Calculated properties

According to r²SCAN+U+rVV10, AgFeO(SeO3) (Pbca) has a D_calc of 5.72 g/cm^3 and a decomposition energy (negative if stable) of 30 meV per atom. At the r²SCAN+rVV10 level, Cr2Sn2S5 (Pc) shows a D_calc of 4.48 g/cm^3, a decomposition energy (negative if stable) of 33 meV per atom and a cohesive energy per atom of 4.10 eV/atom. At the r²SCAN+rVV10 level, CrZrSe3F (Pnma) shows a D_calc of 5.31 g/cm^3, a decomposition energy (negative if stable) of 53 meV per atom and a cohesive energy per atom of 4.86 eV/atom. At the PBEsol level, CaTi2V2N5 (C2/m) shows a D_calc of 5.29 g/cm^3, a decomposition energy (negative if stable) of 228 meV per atom and a DOS at the Fermi level of 0.50 per eV per atom. According to r²SCAN+rVV10, Ag3AlP2 (Cmce) has a D_calc of 6.28 g/cm^3, a decomposition energy (negative if stable) of 180 meV per atom and a cohesive energy per atom of 3.46 eV/atom. According to r²SCAN+U, Ru2VO5 (P-1) has a D_calc of 6.05 g/cm^3, a decomposition energy (negative if stable) of 158 meV per atom and a DOS at the Fermi level of 0.11 per eV per atom. At the r2SCAN level, Sr3La2Sb4 (P4_1) shows a D_calc of 5.35 g/cm^3, a decomposition energy (negative if stable) of 35 meV per atom and a cohesive energy per atom of 3.97 eV/atom. According to r2SCAN, MnCo3Ga4 (P4/mmm) has a D_calc of 8.70 g/cm^3, a decomposition energy (negative if stable) of 39 meV per atom, a cohesive energy per atom of 3.78 eV/atom and a DOS at the Fermi level of 0.36 per eV per atom.